First-principles data

1. SnY [Cmcm]: r2SCAN meta-GGA (remark: without LO-TO splitting) maximum zone-center phonon frequency (no LO-TO splitting) 177 1/cm
2. InCuNi₂ [P4/mmm]: SevenNet-0 (machine-learned potential) (remark: without LO-TO splitting) maximum zone-center phonon frequency (no LO-TO splitting) 233 1/cm
3. SbNTe [P2₁/c], (001) in-plane biaxial strain of +3%, no out-of-plane cell relaxation: rVV10 (remark: without LO-TO splitting) maximum zone-center phonon frequency (no LO-TO splitting) 2288 1/cm
4. FeSrF₆ [R3̄]: r2SCAN meta-GGA (remark: without LO-TO splitting) maximum zone-center phonon frequency (no LO-TO splitting) 575 1/cm